DFT results

[DFT-PBE] β-Mn₂V₂O₇ in C2/m, no. 12, neutral O vacancy (Vac_{O}) (4-fold site), 33-atom supercell: largest shift of a host atom = 0.566 Å